compound	symmetry	system	method	result
Co4GeSi3	R3	+1% uniaxial strain along [11-20]	SevenNet-0 (machine-learned potential)	cell volume per atom 11.3 Å^3/atom
Cd1 Pb2 S3	P-3m1, #164	-	MACE-MPA-0 (machine-learned potential)	bulk modulus B_0 56 GPa